Calculated properties

formula; system; method; remark; result
aqueous cleavage of the Si-Sb bond of SiF3-SbH2 (a cluster model of antimony-doped silicon) by F⁻; associative attack at 1 molar etchant, with 3 more water molecules included explicitly; DLPNO-CCSD(T)/CBS//B3LYP-D4 plus ωB97M-V/SMD solvation; "this method missed its lab check; no saddle was found, so a constrained structure stands in for it"; G_rel of the 1st TS (forming Si–F bond, 25 °C, zero at separated reactants) 36.7 kJ/mol
GeH3-SiH3 + NH4⁺/F⁻ (aqueous Ge–Si cleavage, SiGe cluster model); 1 M pre-complexed etchant, +3 explicit H2O, direct reaction, no adduct formed; ωB97M-V/C-PCM//B3LYP-D4; "this method missed its lab check; no saddle was found, so a constrained structure stands in for it"; "free energy of activation for step 1 (Ge-Si bond rupture with Ge-F bond formation) relative to the separate reactants at 25 °C 173.5 kJ/mol; G_rel(TS2) at 25 °C (Ge–O bond making, isolated reactants = 0) 173.2 kJ/mol"
reaction in which H2O2 oxidizes the Si-Si bond of the silicon model cluster Si(OH)3-SiH2F in water; 3 additional explicit water molecules, 1 M etchant, stepwise oxidation; r2SCAN-D4/SMD//B3LYP-D4; "this method missed its lab check; in ωB97M-V/SMD it lies below a neighboring minimum, so is no barrier from that side"; ΔG‡(TS1) vs. separated reactants (Si–O formation + H transfer, 25 °C) 19.0 kJ/mol
the aqueous cleavage of the Ge-Ge bond of Ge(OH)2-Ge on an edge of a ten-atom cage cut from germanium and capped with H, as on a (100) face (a cluster model of germanium) by water; 3 further explicit waters, in pure water, direct path with no adduct; ωB97M-V/SMD//B3LYP-D4; "this method missed its lab check; no saddle was found, so a constrained structure stands in for it"; ΔG‡ of the first step (concerted Ge–O formation and Ge–Ge cleavage) measured from the separated reactants at 25 °C 129.7 kJ/mol
H3PO4-mediated Si–N bond scission in the SiCN model cluster SiF3-NHCH3 in water; associative attack at 1 molar etchant, with 3 more water molecules included explicitly; ωB97M-V/C-PCM//B3LYP-D4; "this method missed its lab check; no saddle was found, so a constrained structure stands in for it"; G_rel of the 1st TS (forming Si–O bond, 25 °C, zero at separated reactants) 29.0 kJ/mol
aq. H2O2 oxidation of GeF3-SnH3 (Ge-Sn bond, GeSn cluster model); 3 additional explicit water molecules, 1 M etchant, stepwise oxidation; r2SCAN-D4/SMD//B3LYP-D4; "this method missed its lab check; no saddle was found, so a constrained structure stands in for it"; G_rel of the 1st TS (forming Ge–O bond, 25 °C, zero at separated reactants) 29.6 kJ/mol
NH3-assisted aqueous-phase reaction Ge(GeH3)2(OH)-GeH3 + H2O (Ge–Ge cleavage, Ge cluster model); associative attack at 1 molar etchant, with 3 more water molecules included explicitly; LC-ωPBE-D3(BJ)/SMD//B3LYP-D4; "this method missed its lab check; in ωB97M-V/SMD it lies below a neighboring minimum, so is no barrier from that side"; ΔG‡(TS1) vs. separated reactants (Ge–O formation + H transfer, 25 °C) 48.2 kJ/mol
Si-Br hydrolysis of Si(SiH3)3-Br by H2O (halogen-etched Si cluster model, aqueous); neat H₂O, associative path, 6 added explicit H₂O; PBE0-D3(BJ)/SMD//B3LYP-D4; "this method missed its lab check; no saddle was found, so a constrained structure stands in for it"; G_rel of the 1st TS (forming Si–O bond, 25 °C, zero at separated reactants) 27.6 kJ/mol
Si-Si bond oxidation step with ClO⁻(aq) for Si(OH)F-Si on a (100)-like edge of a ten-atom cage cluster cut from bulk Si and terminated with H; 3 additional explicit water molecules, 1 M etchant, stepwise oxidation; PBE0-D3(BJ)/SMD//B3LYP-D4; "this method missed its lab check; no saddle was found, so a constrained structure stands in for it"; G_rel of the 1st TS (forming Si–O bond, 25 °C, zero at separated reactants) 34.7 kJ/mol
aqueous cleavage of the Si-O bond of SiF3-OAl(OH)3⁻ (a cluster model of a silicate of Al) by F⁻; associative attack at 1 molar etchant, with 3 more water molecules included explicitly; ωB97M-V/SMD//B3LYP-D4; "this method missed its lab check; in ωB97M-V/SMD it lies below a neighboring minimum, so is no barrier from that side; continuum solvation is poor at so high a charge; includes the metal's uptake of water; the metal may hold too few waters; forms with a further bridge, which can be much lower, were left out"; G_rel of the 1st TS (forming Si–F bond, 25 °C, zero at separated reactants) 36.2 kJ/mol
Si-Si bond cleavage by aqueous HF in the SiF3-Si(SiH3)2GeH3 cluster model of SiGe; associative attack at 1 molar etchant, with 3 more water molecules included explicitly; LC-ωPBE-D3(BJ)/SMD//B3LYP-D4; "this method missed its lab check; in ωB97M-V/SMD it lies below a neighboring minimum, so is no barrier from that side"; ΔG‡(TS1) vs. separated reactants (Si–F formation + H transfer, 25 °C) 28.2 kJ/mol
Si–C scission in SiF3–CH=CH2 by aqueous HF2⁻ (low-k film cluster model, as made or after plasma exposure); associative attack at 1 molar etchant, with 3 more water molecules included explicitly; ωB97M-V/SMD//B3LYP-D4; "this method missed its lab check; no saddle was found, so a constrained structure stands in for it"; G_rel of the 1st TS (forming Si–F bond, 25 °C, zero at separated reactants) 29.5 kJ/mol
Si(SiH3)(OH)2-H + OH⁻ + N(CH3)4⁺ (aq), Si-H bond cleavage (Si cluster); with 3 extra water molecules treated explicitly, 1 mol L⁻¹ preassembled etchant, via an associative pathway; LC-ωPBE-D3(BJ)/SMD//B3LYP-D4; "this method missed its lab check; no saddle was found, so a constrained structure stands in for it"; G_rel of the 1st TS (forming Si–O bond, 25 °C, zero at separated reactants) 29.5 kJ/mol
Si–N bond rupture upon HF attack on the silicon nitride model compound SiF3-N(SiH3)2 in aqueous media; associative attack at 1 molar etchant, with 4 more water molecules included explicitly; ωB97M-V/SMD//B3LYP-D4; "this method missed its lab check; in ωB97M-V/SMD it lies below a neighboring minimum, so is no barrier from that side"; ΔG‡(TS1) vs. separated reactants (Si–F formation + H transfer, 25 °C) 30.5 kJ/mol
aqueous cleavage of the In-O bond of In(OH)2(H2O)-OZn(OH)(H2O)2 (a cluster model of an oxide of In, Ga, Zn or Sn, such as IGZO or ITO) by F⁻; with 3 extra explicit water molecules and 1 M etchant, route where the new group first attaches to the metal; ωB97M-V/C-PCM//B3LYP-D4; "this method missed its lab check; includes the metal's uptake of water; the metal may hold too few waters; forms with a further bridge, which can be much lower, were left out"; "G_rel of the 1st TS (forming In–F bond, 25 °C, zero at separated reactants) 1.6 kJ/mol; G(first intermediate) − G(separated reactants) at 25 °C (intermediate with the bond intact and a new non-water group on the metal) -37.3 kJ/mol; Gibbs free energy of TS2 (2 H transfers) relative to the separated reactants at 25 °C -0.4 kJ/mol; Gibbs free energy of the second intermediate (bond intact, new non-water ligand on the metal) relative to the separated reactants at 25 °C -7.3 kJ/mol; Gibbs free energy of TS3 (In-O bond cleavage) relative to the separated reactants at 25 °C -1.5 kJ/mol"
HF-mediated Si–Ge bond scission in the SiGe model cluster SiH(GeH3)F-GeH3 in water; associative attack at 1 molar etchant, with 3 more water molecules included explicitly; LC-ωPBE-D3(BJ)/SMD//B3LYP-D4; "this method missed its lab check; in ωB97M-V/SMD it lies below a neighboring minimum, so is no barrier from that side"; "ΔG‡(TS1) vs. separated reactants (Si–F formation + H transfer, 25 °C) 27.7 kJ/mol; G_rel of the 3rd TS (H transfer, T = 25 °C, zero at separated reactants) 66.9 kJ/mol"
aq. Cl2 oxidation of Ga(OH)2(H2O)-PH2 (Ga-P bond, GaP cluster model); 3 additional explicit water molecules, 1 M etchant, stepwise oxidation; LC-ωPBE-D3(BJ)/SMD//B3LYP-D4; "this method missed its lab check; no saddle was found, so a constrained structure stands in for it; includes the metal's uptake of water; the metal may hold too few waters"; first transition-state Gibbs energy relative to separated reactants for P–Cl formation and Cl–Cl dissociation at 25 °C -6.4 kJ/mol
HCl-mediated V–O bond scission in the V2O5 model cluster VO(OH)2-OVO(OH)2 in water; 1 M pre-complexed etchant, +3 explicit H2O, new metal-ligand bond forms first; ωB97M-V/SMD//B3LYP-D4; "this method missed its lab check; includes the metal's uptake of water; the metal may hold too few waters; forms with a further bridge, which can be much lower, were left out"; "G_rel of the 1st TS (forming V–Cl bond, 25 °C, zero at separated reactants) 47.7 kJ/mol; G(first intermediate) − G(separated reactants) at 25 °C (intermediate with the bond intact and a new non-water group on the metal) 6.4 kJ/mol; ΔG(separated reactants → TS2) at 25 °C (H transfer) 32.0 kJ/mol; Gibbs free energy of the second intermediate (bond intact, new non-water ligand on the metal) relative to the separated reactants at 25 °C 22.2 kJ/mol; Gibbs free energy of TS3 (V-O bond cleavage) relative to the separated reactants at 25 °C 44.3 kJ/mol"
hydrolytic cleavage of the silicon–oxygen bond of the SiO2 model compound Si(OH)3-OSi(OH)3 by H2O in an aqueous medium; neat H₂O, associative path, 6 added explicit H₂O; PBE0-D3(BJ)/SMD//B3LYP-D4; "this method missed its lab check; in ωB97M-V/SMD it lies below a neighboring minimum, so is no barrier from that side"; "G_rel of the 1st TS (forming Si–O bond, 25 °C, zero at separated reactants) 38.5 kJ/mol; ΔG(separated reactants → TS2) at 25 °C (H transfer) 52.9 kJ/mol; G_rel of the 3rd TS (H transfer, T = 25 °C, zero at separated reactants) 56.9 kJ/mol; ΔG_TS4 relative to the sum of the isolated reactants (Si-O scission, T = 25 °C) 59.5 kJ/mol"
Si–N bond cleavage in Si(CH3)(NH2)2-NHSiH3 (SiCN cluster model) by two HF molecules in aqueous solution; with 3 extra water molecules treated explicitly, 1 mol L⁻¹ preassembled etchant, via an associative pathway; ωB97M-V/SMD//B3LYP-D4; "this method missed its lab check; in ωB97M-V/SMD it lies below a neighboring minimum, so is no barrier from that side"; "G_rel of the 1st TS (forming Si–F bond, 25 °C, zero at separated reactants) -5.1 kJ/mol; Gibbs free energy of TS2 (2 H transfers) relative to the separated reactants at 25 °C -41.2 kJ/mol"
aqueous cleavage of the Ge-Ge bond of GeH2-Ge on an edge of a ten-atom cage cut from germanium and capped with H, as on a (100) face (a cluster model of germanium) by F⁻; 1 M etchant, +3 explicit H2O, direct reaction, no adduct formed; ωB97M-V/SMD//B3LYP-D4; "this method missed its lab check; no saddle was found, so a constrained structure stands in for it"; "ΔG‡ of the first step (concerted Ge–F formation and Ge–Ge cleavage) measured from the separated reactants at 25 °C 133.9 kJ/mol; G_rel(TS2) at 25 °C (Ge–O bond making, isolated reactants = 0) 134.3 kJ/mol"
SiF3-CH2Cl cluster (modelling a low-k film, as deposited or after a plasma) undergoing Si-C bond cleavage by OH⁻ in water; associative attack at 1 molar etchant, with 3 more water molecules included explicitly; ωB97M-V/SMD//B3LYP-D4; "this method missed its lab check; no saddle was found, so a constrained structure stands in for it; in ωB97M-V/SMD it lies below a neighboring minimum, so is no barrier from that side"; ΔG‡(TS1) vs. separated reactants (Si–O formation + H transfer, 25 °C) 29.3 kJ/mol
hydrolytic cleavage of the silicon–oxygen bond of the SiO2 model compound SiF3-OSiH3 by H2O in an aqueous medium; in water alone, 1 additional explicit solvent water, associative mechanism; PBE0-D3(BJ)/SMD//B3LYP-D4; "this method missed its lab check; no saddle was found, so a constrained structure stands in for it"; G_rel of the 1st TS (forming Si–O bond, 25 °C, zero at separated reactants) 20.8 kJ/mol
Si-C bond cleavage of the SiF3-CH2OH cluster by F⁻ in aqueous solution (pristine or plasma-exposed low-k film model); associative attack at 1 molar etchant, with 3 more water molecules included explicitly; PBE0-D3(BJ)/SMD//B3LYP-D4; "this method missed its lab check; no saddle was found, so a constrained structure stands in for it"; G_rel of the 1st TS (forming Si–F bond, 25 °C, zero at separated reactants) 26.0 kJ/mol
Ge–Si bond-breaking reaction in the etching of SiGe by aqueous OH⁻ with N(CH3)4⁺, modeled by the Ge(SiH3)3-SiH3 cluster; 1 M pre-complexed etchant, +3 explicit H2O, direct reaction, no adduct formed; ωB97M-V/C-PCM//B3LYP-D4; "this method missed its lab check; in ωB97M-V/SMD it lies below a neighboring minimum, so is no barrier from that side"; free energy of activation for step 1 (Ge-Si bond rupture with Ge-O bond formation) relative to the separate reactants at 25 °C 122.2 kJ/mol
aqueous oxidation of the Ge-Ge bond of GeH-Ge at a corner of a ten-atom cage cut from germanium and capped with H, as on a (111) face (a cluster model of germanium) by HO2⁻; 3 additional explicit water molecules, 1 M etchant, stepwise oxidation; r2SCAN-D4/SMD//B3LYP-D4; "this method missed its lab check; no saddle was found, so a constrained structure stands in for it; in ωB97M-V/SMD it lies below a neighboring minimum, so is no barrier from that side"; G_rel of the 1st TS (forming Ge–O bond, 25 °C, zero at separated reactants) 85.6 kJ/mol
NH3-mediated Mo–O bond scission in the MoO3 model cluster MoO2(OH)-OMoO2OH in water; with 3 extra explicit water molecules and 1 M etchant, route where the new group first attaches to the metal; PBE0-D3(BJ)/SMD//B3LYP-D4; "this method missed its lab check; includes the metal's uptake of water; the metal may hold too few waters; forms with a further bridge, which can be much lower, were left out"; "ΔG‡(TS1) vs. separated reactants (Mo–N formation + H transfer, 25 °C) 21.7 kJ/mol; ΔG of the intermediate vs. separated reactants (bond intact, new ligand other than H2O on the metal, 25 °C) -34.0 kJ/mol; G(product complex) − G(separated reactants) at 25 °C -8.7 kJ/mol"
the aqueous oxidation of the Si-H bond of SiH3-H by ClO⁻; 3 further explicit waters, etchant at 1 mol/L, multistep oxidation; ωB97M-V/C-PCM//B3LYP-D4; "this method missed its lab check; no saddle was found, so a constrained structure stands in for it"; G_rel of the 1st TS (forming Si–O bond, 25 °C, zero at separated reactants) 62.8 kJ/mol
aqueous oxidation of the Si-Sb bond of SiH2(OH)-SbH2 (a cluster model of antimony-doped silicon) by H2O2 with F⁻; stepwise oxidation by 1 molar preassociated etchant with 3 added explicit waters; ωB97M-V/C-PCM//B3LYP-D4; this method missed its lab check; "ΔG‡(TS1) vs. separated reactants (Si–O formation + H transfer, 25 °C) 53.3 kJ/mol; ΔG(INT1, adduct) at 25 °C relative to separated reactants 27.8 kJ/mol; ΔG(separated reactants → Int2) at 25 °C, with the bond cleaved and a new substituent on the central atom 10.8 kJ/mol; Gibbs energy of the third transition state relative to the separated reactants (Sb-O forms, O-O breaks and 3 H transfers, 25 °C) 58.3 kJ/mol; G(product complex) − G(separated reactants) at 25 °C -399.0 kJ/mol"
the aqueous cleavage of the Si-Si bond of SiH(OH)2-SiH3 (a cluster model of silicon) by OH⁻ with N(CH3)4⁺; 3 further explicit waters, etchant at 1 mol/L, its parts already together, associative path; ωB97M-V/C-PCM//B3LYP-D4; "this method missed its lab check; no saddle was found, so a constrained structure stands in for it"; G_rel of the 1st TS (forming Si–O bond, 25 °C, zero at separated reactants) 16.1 kJ/mol
the aqueous oxidation of the Si-Ge bond of Si(OH)3-Ge(SiH3)3 (a cluster model of SiGe) by H2O2; 3 further explicit waters, etchant at 1 mol/L, multistep oxidation; ωB97M-V/SMD//B3LYP-D4; "this method missed its lab check; in ωB97M-V/SMD it lies below a neighboring minimum, so is no barrier from that side"; ΔG‡(TS1) vs. separated reactants (Si–O formation + H transfer, 25 °C) 68.6 kJ/mol
the aqueous cleavage of the Sn-O bond of Sn(CH3)2(OH)-OSn(OH)2CH3 (a cluster model of a tin-oxo resist) by HCl; 3 further explicit waters, etchant at 1 mol/L, its parts already together, a path on which the metal first binds the new group; r2SCAN-D4/SMD//B3LYP-D4; "this method missed its lab check; the vibrations don't confirm a saddle; includes the metal's uptake of water; the metal may hold too few waters; forms with a further bridge, which can be much lower, were left out"; G_rel of the 1st TS (forming Sn–Cl bond, 25 °C, zero at separated reactants) -27.1 kJ/mol